Computed values

rhombohedral AuAg₃S₂ in #155 by DFT (PBEsol) -> low-frequency dielectric constant 14.0
orthorhombic In₂Sr₂S₅ in #46 by r2SCAN meta-GGA -> orientationally averaged effective hole mass (harmonic average) 0.506 m_0
Ba2Mn3Sb2O2 in I4/mmm by PET-OMat-S (machine-learned potential) (remark: doubtful: it relaxed to a cell whose proportions differ from the given one's by over 8%; without LO-TO splitting) -> highest phonon wavenumber at q = 0 (without LO–TO splitting) 306 cm-1
tetragonal NiK₃O₂ in #136 by DFT (PBEsol) -> a-axis lattice constant 6.013 Å, cell length c 6.906 Å, ρ 2.766 g/cm3, mean distance to the closest neighbouring atom 2.212 Å, min. O–1NN distance 1.745 Å, maximum first-shell bond length around oxygen 1.745 Å
orthorhombic CoV₁₁ in #71 by DFT (PBEsol) -> compression modulus 206 GPa
monoclinic lanthanum hafnate in #12 by DFT (PBEsol) -> GH 24.74 GPa, modulus of elasticity (Hill average) 68.95 GPa, Poisson's ratio (Hill) 0.393, isotropic aggregate VP 4.699 km s⁻¹, shear sound speed (polycrystalline) 1.970 km s⁻¹
tetragonal Pt₄YCa₃ in #139 by PET-OMAD-S (machine-learned potential) (remark: without LO-TO splitting) -> highest phonon wavenumber at q = 0 (without LO–TO splitting) 255 cm-1
tetragonal TaCrSr₂O₆ in #124 by r2SCAN meta-GGA (remark: not the ground state) -> ρ 6.762 g/cm3, mean distance to the closest neighbouring atom 2.111 Å, a-axis lattice constant 5.553 Å, cell length c 8.031 Å
γ-titanium aluminide, +0.5% uniaxial strain along [001] by HSE06 hybrid DFT -> V/N 16.1 Å^3/atom
rhombohedral Co₂BO₃F in #167 by HSE06 hybrid DFT (remark: not the ground state) -> GH 17.18 GPa, modulus of elasticity (Hill average) 48.36 GPa, elastic modulus C11 168.9 GPa, elastic modulus C12 88.46 GPa, elastic modulus C13 64.34 GPa, elastic modulus C33 84.28 GPa
orthorhombic Ga₂CrAs₂ in #72 by r2SCAN meta-GGA (remark: doubtful: it includes the strain energy of another functional's geometry) -> formation energy -0.23 eV per atom
triclinic C₃₀H₁₅IN₉ in #1 by HSE06+D3(BJ) -> maximum local spin moment 0.092 Bohr magnetons
La2FeIn in P4/mmm by PBEsol+DMFT -> largest local d moment surviving at long times in the paramagnet 1.252 Bohr magnetons, largest unscreened (instantaneous) d-shell local moment 2.117 Bohr magnetons, quasiparticle mass renormalization 1.943
hexagonal CdKCO₃F in #187, at 6 GPa by GLLB-SC -> me* 0.48 m_0
monoclinic Cd₃MnMg₄S₄Te₄ in #8 by MACE-MPA-0+D3(BJ) (machine-learned potential) -> V/N 28.1 Å^3/atom
rhombohedral Al₄AgGdGe₂ in #166 by HSE06 hybrid DFT -> V/N 20.1 Å^3/atom
GeSi4 in I41/amd by r2SCAN+SOC -> V/N 20.6 Å^3/atom
orthorhombic Cu₂Ag in #63 by r2SCAN meta-GGA -> compression modulus 129 GPa
Mn2Ni2PdCu in I4mm by DFT (PBEsol) -> net magnetization 1.45 μB per atom
trigonal Ti₄TaS₇Se₃ in #156, on the lattice of TaSn4S7Se3 by MS0 -> density of states within about 0.4 eV of the Fermi energy 0.446 states/eV per atom
triclinic C₁₈H₄Cl₄N₄S₄ in #2, at 2 GPa by r2SCAN+SOC -> orientationally averaged effective hole mass (harmonic average) 1.027 m_0
trigonal Ga₂SbPAs₂ in #156 by DFT (PBEsol) -> density of states within about 0.4 eV of the Fermi energy 0.239 states/eV per atom
trigonal In₃B₃N₄P₂ in #156 by r2SCAN+rVV10 -> ρ 5.347 g/cm3, mean distance to the closest neighbouring atom 1.798 Å, a-axis lattice constant 3.066 Å, cell length c 18.88 Å, average In-site bond length (first coordination sphere) 2.084 Å
rhombohedral PdNa₂I₆ in #148 by PET-MAD-S 1.6+D3(BJ) (machine-learned potential) -> formation energy -0.97 eV per atom
tetragonal scandium niobate in #115, on the lattice of YNbO4 by MGGAC (remark: doubtful) -> me* 0.71 m_0
monoclinic GaInPd₂ScLa in #10 by r2SCAN meta-GGA -> V/N 21.3 Å^3/atom
Ta3P4 in Immm by DFT (PBEsol) -> V/N 15.1 Å^3/atom
monoclinic PtSn₂ZrSe₈ in #10 by rev-vdW-DF2 -> V/N 25.3 Å^3/atom
hexagonal Mo₃TaSe₈ in #187, +0.8% biaxial strain in the (0001) plane by GFN1-xTB (tight binding) (remark: doubtful: it relaxed to a cell whose proportions differ from the given one's by over 8%) -> density of states within about 0.4 eV of the Fermi energy 0.338 states/eV per atom, ΔE vs. the undeformed cell 1.332 meV per atom, average of the two in-plane principal stresses (tension taken as positive) 1.246 GPa
rhombohedral Si₇C₅Ge₂ in #160 by r2SCAN+rVV10 -> density of states within about 0.4 eV of the Fermi energy 0.170 states/eV per atom
monoclinic Ag₃K₂CsC₆ in #12 by EV93 -> orientationally averaged effective hole mass (harmonic average) 1.153 m_0
monoclinic BiScNa₂Se₂S₂ in #10 by HSE06 hybrid DFT -> formation energy -1.30 eV per atom